one tin atom on an unsupported 1T-phase ZrS₂ monolayer with one sulfur vacancy on the upper side, at the energy maximum along the penetration reaction coordinate by r2SCAN+rVV10 -> deformation energy of the sheet 3.50 eV
single Nb atom on freestanding monolayer h-BN with one N vacancy, at the energy maximum along the penetration reaction coordinate by r2SCAN+rVV10 -> deformation energy of the sheet 6.88 eV
one Ne atom on free-standing pristine monolayer 1T-HfS2, activated complex for permeation by r2SCAN+rVV10 (remark: bonds of the sheet break open; may not be converged) -> deformation energy of the sheet 2.55 eV
one Ti atom on a substrate-free 1H-WS₂ single layer with an isolated S vacancy in the upper atomic plane of S, at the energy maximum along the penetration reaction coordinate by r2SCAN+rVV10 -> deformation energy of the sheet 6.18 eV
one Nb atom on free-standing monolayer 1H-TaS2 with one S vacancy in the upper face, at the transition state for passing through by rev-vdW-DF2 -> deformation energy of the sheet 3.78 eV
one Ga atom on an ideal, vacancy-free GaSe ML membrane (freestanding), at the energy maximum along the penetration reaction coordinate by r2SCAN+rVV10 -> deformation energy of the sheet 3.82 eV
Sb adatom on freestanding h-BN monolayer with one B vacancy and 3 O substituents on its rim, at the energy maximum along the penetration reaction coordinate by r2SCAN+rVV10 -> deformation energy of the sheet 7.85 eV
isolated Au adatom on free-standing 1H-phase monolayer MoS₂ with one S vacancy in the top surface, strained biaxially by +2% (tensile), at the energy maximum along the penetration reaction coordinate by r2SCAN+rVV10 -> deformation energy of the sheet 4.85 eV
h-BN monolayer, free-standing, with a 21.8° tilt grain boundary of 5- and 7-membered rings with like-atom B-B bonds, and one V atom, at the energy maximum along the penetration reaction coordinate by r2SCAN+rVV10 -> deformation energy of the sheet 5.47 eV
one Mo atom on a free-standing pristine WS₂ monolayer with the trigonal prismatic 1H structure, at the energy maximum along the penetration reaction coordinate by r2SCAN+rVV10 -> deformation energy of the sheet 8.72 eV
one Zr atom on a free-standing trigonal-prismatic (1H) NbS₂ monolayer lacking one S atom in the upper face and the S atom directly beneath it, at the energy maximum along the penetration reaction coordinate by rev-vdW-DF2 -> deformation energy of the sheet 2.60 eV
single chromium adatom on a suspended hexagonal SiO₂ bilayer without defects, at the energy maximum along the penetration reaction coordinate by r2SCAN+rVV10 -> deformation energy of the sheet 0.11 eV